Calculations on the gas-phase dissociative electron attachment e⁻ + OsO3 → OsO2⁻ + O with PBE0-D3(BJ)//ωB97X-D3(BJ) (remark: not checked against measurements) yield a thermodynamic threshold energy at 0 K of 3.21 eV. With transition-state theory on optB88-vdW//r²SCAN+rVV10, we obtain for MoCl5 adsorbed on a full inhibitor layer of phenol (bound by phenol → C6H5O* + ½ H2; 2.6 per nm²) on Mo(110) (clean surface) (1.54 nm² cell) (remark: not checked against measurements; each molecule is taken to wait as the bound ion; the adsorbed precursor is ionized, so this holds only at about one per cell; with estimated vibrations) an Arrhenius activation energy of molecular desorption at 400 °C of 1.28 eV, a log10 of the molecular desorption rate constant in s⁻¹ at 250 °C of 4.5, a log10 of the molecular desorption rate constant in s⁻¹ at 400 °C of 7.2 and a log10 of the molecular desorption rate constant in s⁻¹ at 550 °C of 9.0. Calculations on a pair of neutral Co and Te atoms in vacuum (lowest electronic state found, the interaction energy over the bare nuclei's repulsion) with scalar-relativistic r²SCAN (remark: not checked against measurements; r2SCAN's free Co atom has a configuration that isn't the lowest in CCSD(T)) yield an interatomic screening function at 1 Å separation of 0.00785, an interatomic screening function at 1.1 Å separation of 0.00536, an interatomic screening function at 1.2 Å separation of 0.00369, an interatomic screening function at 1.3 Å separation of 0.00252, an interatomic screening function at 1.4 Å separation of 0.00170 and an interatomic screening function at 1.5 Å separation of 0.00107. With DD-r²SCAN, we obtain for the $\mathrm{Cd_{Hf}}$ defect in monoclinic HfO$_2$ (net spin 0 μB at charge 0 and 1 μB at charge -1) (remark: a lower electronic state was found; one charge is never the lowest (negative U); one vibration describes it poorly; from an extrapolated curve; such barriers missed their lab check, and real ones can be far lower) a Marcus barrier for electron capture in charge state 0 of 0.15 eV.